DFT results

[PET-OMat-S (machine-learned potential)] LaIrSiP (P4/nmm): lowest Γ-point phonon frequency excluding acoustic modes (imaginary reported as negative) = 70.04 cm^-1
[LDA] Nb3TeI7 (P3m1) (remark: doubtful): directionally averaged hole effective mass (harmonic mean) = 2.413 m_0
[HSE12s] AgCrP2S6 (P2/c), +2.4% uniaxial strain along [001], other dimensions held (remark: not the ground state): magnetization M = 0.30 Bohr magnetons per atom
[r2SCAN] caesium lithium tungstate (I-4): calculated E_g (direct) = 5.431 eV
[r2SCAN+rVV10] InB2N3 (P6_3/m): mass density = 4.506 g/cm^3, avg. NN distance r_NN = 1.560 Å, length of lattice vector a = 4.880 Å, unit cell dimension c = 6.378 Å, average of the 3 shortest interatomic distances from the In site = 2.029 Å
[PBEsol] Hf2WRu3Si3 (Amm2): ΔE_f = -0.75 eV per atom
[PBEsol] Cu3Sn (I4/mmm): DOS near E_F (about ±0.2 eV) = 0.246 states/eV per atom, mean Fermi speed = 9.588 10⁵ m/s
[BEEF-vdW] W2Rh4CuNi (P4/nmm): DOS near E_F (about ±0.4 eV) = 0.722 states/eV per atom